Simulation summary

r2SCAN and HSE06 gives Sr2AlRuO6 in Fm-3m a static permittivity of 22.8.
r2SCAN+rVV10 and r2SCAN gives Rb2Te2 in No. 189 an electron Frohlich coupling of 2.17, an electron polaron binding of 29 meV, an electron polaron mass of 0.58 m_e, a hole Frohlich coupling of 3.49, a hole polaron binding of 46 meV and a hole polaron mass of 3.2 m_e.
r²SCAN predicts that La6Sn3O2 in I4/mmm has a resistivity at 300 K (a) of 61 μΩ cm and a resistivity at 300 K (c) of 440 μΩ cm.
r²SCAN gives GaAl2As3 in No. 9 a highest phonon frequency of 386 cm-1, a highest longitudinal phonon frequency at gamma of 386 cm-1, a mean phonon frequency of 221 cm-1, a Debye temperature of the mean phonon frequency of 423 K, a widest phonon gap of 75 cm-1 and a zero point energy of 41.0 meV/atom.